Computed values

At the HSE06+BSE level, CuCNS in P63mc (+3.38% shear strain between [0001] and [11-20]) shows a refractive index at λ = 589 nm from the Bethe–Salpeter equation of 2.319.